1. L21 AlHfCu$_{2}$: HSE06 (remark: not checked against measurements) ρ₀λ product (constant mean free path approximation) 11.9 ×10⁻¹⁶ Ω m²
2. amorphous indium zinc oxide with an atomic In:Zn ratio of 1:2, In atom (bonded to 5 O; to 6 O without the defect; 2.32 Å from the defect) at an O vacancy holding one H (charge +1; as H on metal; the missing O was bonded to 1 In and 3 Zn; nearest metals Zn at 1.6 Å, Zn at 2.3 Å, In at 2.3 Å, Zn at 2.9 Å and Zn at 3.6 Å): r2SCAN (remark: such values missed their lab check, which had only other elements; a learned potential made the glass; includes a lasting rearrangement of the glass; the sign means little, as η is near 1) ¹¹⁵In quadrupolar coupling constant C_Q 283 MHz, η (EFG) 0.98
3. 4H-silicon carbide (P6$_{3}$mc, no. 186), lanthanum substitutional on carbon (La$_{\mathrm{C}}$), on the 2b site with 4 Si neighbours at a mean 1.88 Å: HSE06 nearest-neighbor La-Si distance (charge state +5) 2.57 Å, La displacement from the ideal lattice site, charge state +5 0.48 Å, nearest-neighbor La-Si distance (charge state +3) 2.48 Å, La displacement from the ideal lattice site, charge state +3 0.92 Å, nearest-neighbor La-Si distance (charge state +2) 2.60 Å, La displacement from the ideal lattice site, charge state +2 0.67 Å
4. bare Pt(111) slab, tricarbonyl(trimethylenemethane)ruthenium adsorbed on a full inhibitor layer of aniline (bound by aniline → aniline*; 1.8 per nm²), 1.67 nm² cell: rev-vdW-DF2//r2SCAN+rVV10 (remark: not checked against measurements; it binds more strongly between the inhibitors) E$_{ads}$ of the molecule (negative = bound) -0.57 eV
5. zinc-blende aluminium phosphide, tungsten substitutional on aluminum (W$_{\mathrm{Al}}$), charge +1, 2 unpaired electrons: PBEsol W–P distance to the 4 nearest P neighbors 2.35 Å, spring constant along the W–P axis for each of the 4 nearest P atoms 11.1 eV/Å²
6. the gas-phase dissociative ionization e⁻ + HfH(iPr)3 → HfH(iPr)2 + iPr⁺ + 2 e⁻: PBE0-D3(BJ)//ωB97X-D3(BJ) (remark: not checked against measurements) E$_{th}$ (thermochemical, 0 K) 10.45 eV
7. amorphous In-Ga oxide (In:Ga = 3:1), O atom (bonded to 4 In; 2.14 Å from the defect) at interstitial H (charge -1; as H on metal; nearest metals Ga at 1.5 Å, In at 2.3 Å, In at 2.5 Å, In at 3.3 Å and Ga at 3.4 Å): r2SCAN (remark: not checked against measurements; a learned potential made the glass; usually not the lowest form at this charge; includes a lasting rearrangement of the glass; without the cell's charged background, about 0.2 eV higher per unit of positive charge; with the core hole its sign may differ) initial-state O 1s core-level binding energy shift relative to the O average in the defect-free film -0.01 eV, initial-state ΔBE(O 1s) vs. the same atom without the defect 0.01 eV
8. elementary step SiHBr$_{3}$* → SiHBr$_{2}$* + Br* on the Si-terminated (210) surface of TiSi (cell with b < c < a): rev-vdW-DF2 (remark: it probably has a faster way to split) Si-Br bond length in the transition state (breaking bond) 2.96 Å, magnitude of the imaginary frequency at the transition state in the rigid-slab approximation 34 cm^-1, net Bader charge of the adsorbate at the transition state -1.02 e, zero-point vibrational energy correction to the forward reaction barrier 0.01 eV
9. a vacancy on an outer site of N in free-standing monolayer MoSi2N4: rev-vdW-DF2 q at E$_{F}$ = E$_{VBM}$ + E$_{g}$/2 0.00 e
10. Al impurity at the Σ5 (210)[001] symmetric tilt grain boundary in face-centered cubic Cu, one solute atom per 0.86 nm²: r2SCAN (remark: only its sign was checked against measurements) Rice-Wang embrittlement energy per solute atom, signed negative for embrittlers and positive for cohesion enhancers, solute not redistributed after cleavage 0.14 eV, change in the Griffith work of interfacial separation due to the solute (solute left at the site where cleavage finds it) 0.03 J m⁻²
11. the reaction Mo(C2H5)F5* → Mo(C2H4)F5* + H* on Mo(110): harmonic transition-state theory on RPBE//rev-vdW-DF2 (remark: only an estimate, as no saddle converged; a reactant or product has no intact minimum) log10(k$_{rev}$/s⁻¹) at 300 °C, per site at unit coverages 5.6
12. wurtzite AlN with Zn on 33.3% of the cation sites and Ta on 16.7% of the cation sites, stress-free, one quasi-random Al24Zn16Ta8N48 cell, single domain: r2SCAN+rVV10 (remark: not checked against measurements; linear only in small strains) e33 piezoelectric coefficient 3.00 C/m², e31 piezoelectric coefficient 0.41 C/m², e15 piezoelectric coefficient -0.20 C/m², piezoelectric stress constant e$_{31}$,f of a clamped thin film -1.05 C/m²
13. tetragonal perovskite BTO, sodium substitutional on barium (Na$_{\mathrm{Ba}}$): r2SCAN (remark: the perfect host is probably unstable at 0 K) Bader charge of the Na atom in charge state +1 0.90 e, Bader charge of the Na atom in charge state -1 0.90 e
14. scandium trialuminide (Al$_{3}$Sc) (Pm-3m, no. 221), iron substitutional on scandium (Fe$_{\mathrm{Sc}}$): r2SCAN + defect scattering theory (remark: not checked against measurements) residual resistivity per atomic percent in the dilute limit 17.2 μΩ cm per at.%
15. β-silicon nitride (P6$_{3}$/m, no. 176), arsenic in an interstitial position (As$_{\mathrm{i}}$): r2SCAN with HSE06 band edges (remark: a lower state may be missing; the host's gap may be too narrow) (-/3-) charge transition level above the VBM 4.43 eV, (-/3-) charge transition level below the CBM 1.34 eV
16. GaSb (F-43m), Si on Sb's site at the coherent twin boundary on (111), a rotation twin, charge -1: r2SCAN Q$_{Bader}$(Si), site nearest the fault plane -0.18 e, nearest-neighbor distance of Si on the site nearest the fault plane 2.427 Å, Bader charge of Si far from the fault -0.17 e, shortest interatomic distance to Si at a site far from the fault 2.426 Å
17. dihafnium silicide (Hf$_{2}$Si) (I4/mcm, no. 140), interstitial silicon (Si$_{\mathrm{i}}$): RPBE + dilute-defect thermodynamics (remark: not checked against measurements) low-temperature effective formation energy at exact stoichiometry 4.41 eV
18. magnesium-doped TiO$_{2}$ anatase (2 Mg in place of titanium and 2 vacant oxygen sites in 8 formula units), lowest arrangement found, stress-free, space group P21, the ideal anatase cell's axes a ≤ b: LDA (remark: the same calculation in r2SCAN+rVV10 missed its lab check; the anatase cell is probably only metastable; the anatase cell is partly reconstructed) ω$_{soft}$ (E ∥ a) 428 cm^-1, soft-mode frequency along the b axis 175 cm^-1, frequency of the c-polarised soft phonon 340 cm^-1, soft-mode fraction of the ionic dielectric constant along a 0.19, soft-mode fraction of the ionic dielectric constant along b 0.12, soft-mode fraction of the ionic dielectric tensor component ε$_{ion}$,cc 0.18
19. silicon-I, technetium in an interstitial position (Tc$_{\mathrm{i}}$), charge -1, spin 1, about Td symmetry, nucleus: Si with 4 Si at 2.35 to 2.36 Å, 8.17 Å from the atom with the most spin, mean of 12 alike: DD-PBE0 on HSE06 geometries (remark: sensitive to the k-mesh) net unpaired spin inside the atomic Voronoi polyhedron 0.006 electrons
20. amorphous InGaZnO$_{4}$ cooled from the melt at 270 K/ps, In atom (bonded to 5 O; 2.71 Å from the defect) at an O vacancy holding two H (charge +2; as one H on metal and a hydroxyl; the missing O was bonded to 2 In, 1 Ga and 1 Zn; nearest metals Ga at 1.7 Å, Zn at 2.2 Å, In at 2.3 Å, In at 2.3 Å and In at 3.7 Å): HSE06 on r2SCAN geometries (remark: such values missed their lab check, which had only other elements; a learned potential made the glass) ¹¹⁵In quadrupolar coupling constant C_Q -361 MHz
21. rock salt GaN with Ca on 4.17% of the cation sites and Nb on 2.08% of the cation sites, stress-free, one quasi-random Ga45Ca2NbN48 cell: HSE06 on r2SCAN+rVV10 geometries (remark: the same calculation in r2SCAN+rVV10 missed its lab check) ΔE relative to wurtzite 835.6 meV per formula unit
22. C11b MoSi2(110) / one sheet of h-BN / C11b MoSi2(110) junction, listed from the bottom up, matched at 1:3:1 surface cells, strained by up to 2.2%, close-packed rows parallel, taking the sheet's zigzag rows: PBEsol + Landauer transport (remark: the same calculation in r2SCAN missed its lab check on sharp joins of pure metals; an idealized interface; sensitive to the cell, as the crystal has few channels) resistance-area product 17.6 fΩ m², mean electron reflectivity 68.4 %, Landauer conductance per unit cross-sectional area 0.03898 ×10¹⁵ S/m²
23. α-cristobalite SiO2(101) with 4.9 NH2 per nm², aniline adsorbed, 1.63 nm² cell: r2SCAN+rVV10 (remark: not checked against measurements; the slab has a lower form; the surface is metastable, as it has a lower form) E$_{ads}$ of the molecule (negative = bound) -0.74 eV
24. thermal ALD of Mo3Si on Si-terminated Mo3Si(110) from Mo(N(CH3)2)4, then Si3H8, doses: 10 Pa for 2 s then 100 Pa for 10 s, with 5 s purges: a mean-field microkinetic model on r2SCAN+rVV10//rev-vdW-DF2 (worse than guessing on published processes) (remark: this model missed its lab check; growth from the precursor alone may be false; the model has no sink for the precursor's carbon, so any that stays limits growth; saturation is unsure, as dense layers rebuild the surface; self-limited growth, off the film's composition, with solid C favoured; the precursor alone deposits more if its residues can form a compound; growth that counts as self-limited may still rise with the dose) net Mo GPC at 300 °C 2.0 atoms/nm², net Si GPC at 300 °C 4.0 atoms/nm², net Mo GPC at 400 °C 0.43 atoms/nm², net Si GPC at 400 °C 0.87 atoms/nm²
25. B4 zinc(II) oxide, germanium substitutional on zinc (Ge$_{\mathrm{Zn}}$): HSE06 (remark: a further charge may be stable) maximum stable charge state 2 e, q$_{min}$ (lowest stable charge state) 0.00 e
26. gas-phase dissociation SnMe3(NC4H8)⁺ → SnMe3⁺ + NC4H8, ligand: pyrrolidino: ωB97M-V//ωB97X-D3(BJ) (remark: not checked against measurements) D(0 K) 2.23 eV
27. reaction 8 Al(CH3CH(CH2)CH3)3(g) + Ta(CH3)3Cl2(g) → Al3Ta(s) + 3 Al(CH3CH(CH2)CH3)2(CH3)(g) + 2 Al(CH3CH(CH2)CH3)2Cl(g) + 14 CH3C(CH2)CH3(g) + 7 H2(g): rev-vdW-DF2 (remark: this method missed its lab check, putting depositions too far uphill) electronic energy change of the reaction, ΔE 7.21 eV, thermodynamic driving force as ΔG of reaction at 200 °C, each gas at 1 bar -7.01 eV, thermodynamic driving force as ΔG of reaction at 300 °C, each gas at 1 bar -9.55 eV, thermodynamic driving force as ΔG of reaction at 400 °C, each gas at 1 bar -12.09 eV
28. gaseous Hf(CH2SiMe3)Cl3: PBE0-D3(BJ) Hf-L bond length (L bound through C) 2.142 Å, Hf-L bond length (L bound through Cl) 2.317 Å, IAO atomic charge at the Hf centre 1.29 e, q$_{Bader}$(Hf), central atom 2.38 e
29. vacancy-compensated Cd-doped Pca2₁ ZrO$_{2}$, Cd on 3.12% of cation sites and vacancies on 1.56% of O sites, stress-free, one quasi-random Zr31CdO63 cell, uniform polarization reversal through the tetragonal structure: HSE06 on r2SCAN+rVV10 geometries calculated band gap (at the transition state) 5.07 eV
30. ZrO$_{2}$ (Pca2₁) doped with Ce at 6.25% of the cation sublattice, (001) film at -3% biaxial strain, one quasi-random Zr30Ce2O64 cell, uniform polarization reversal with the polar and spacer layers swapping roles: r2SCAN+rVV10 average anion displacement relative to the cations 0.604 Å, effective charge of an anion over its travel -2.07 e
31. H$_{3}$O⁺-assisted cleavage of the In–O bond by HF in water for the In(OH)$_{2}$(H$_{2}$O)-OIn(OH)$_{2}$(H$_{2}$O) cluster model of In$_{2}$O$_{3}$, 3 further explicit waters, etchant at 1 mol/L, its parts already together, a path on which the metal first binds the new group: ωB97M-V/SMD//B3LYP-D4 (remark: this method missed its lab check; the metal has fewer neighbors than in many solids, so may react far more easily than its film; the metal may hold too few waters; ωB97M-V's barriers on metals are below measured ones; forms with a further bridge, which can be much lower, were left out) activation free energy at 25 °C (largest rise from the reactants or any earlier minimum) 64.6 kJ/mol, log10 k (Eyring, per bond, k in s⁻¹, 25 °C, 1 M preassociated etchant) 1.5
32. TlCu4Se3 (P4/mmm), r2SCAN structure: LAK average Fermi velocity 3.55 ×10⁵ m/s